| Formula | Space group | Case | Theory | Result |
|---|---|---|---|---|
| C5H4Br2OS2 | C2/c, monoclinic | at 4 gigapascals | GW (G0W0@PBE) | theoretical lowest direct band-gap energy E_dir 3.577 eV |
| Mn3Ni5 | Cmmm, orthorhombic | [010] axis strained uniaxially by -2% | PET-OMat-S (machine-learned potential) | atomic volume 11.7 Å^3/atom |